Ba2ErBiO6 (space group C2/m), Mg on Er's site
functional: the study of a defect (r2SCAN, against HSE06's band edges)
defect formation energy at mid-gap under the most favorable growth conditions: 0.13 eV

BeZnSi2As4 (space group I-4), Si-on-As antisite defect
functional: the study of a defect (r2SCAN, against HSE06's band edges)
defect formation energy at mid-gap under the most favorable growth conditions: 0.71 eV
E_form (lowest-energy defect site, midgap E_F, growth conditions favouring the defect): 0.71 eV

In4Te3 (space group Pnnm), N interstitial
functional: the study of a defect (r2SCAN+rVV10, against HSE06's band edges)
defect formation energy at mid-gap under the most favorable growth conditions: 3.02 eV
energy to form the interstitial from its elemental reservoir at a mid-gap Fermi level: 1.99 eV

ZnSiO3 (space group Ibam), interstitial H
functional: the study of a defect (r2SCAN, against HSE06's band edges)
defect formation energy at mid-gap under the most favorable growth conditions: 0.66 eV